Simulation summary

When Zn on Ga's site next to interstitial H in zinc-blende GaAs (F-43m) (charge 0, C3v symmetry) is calculated with RPBE at r2SCAN's lattice, the defect bond length d_H-As from a single-k-point calculation in the 64-site supercell is 1.533 Å.